First-principles data

Ga0.733Ru0.267As (F-43m), substitutionally disordered alloy
functional: r2SCAN
enthalpy of mixing: 100.0 meV per atom
interaction parameter Ω: 1.023 eV per shared site
calculated density: 5.73 g cm⁻³
excess volume relative to Vegard's law: 0.9 %